{"formula": "AlFeH3", "sg": "Cmcm", "xc": "r²SCAN+rVV10 shifted to the HSE06 gap", "refractive index at 589 nm (along a)": 3.33, "refractive index at 589 nm (along b)": 2.97, "refractive index at 589 nm (along c)": 3.01}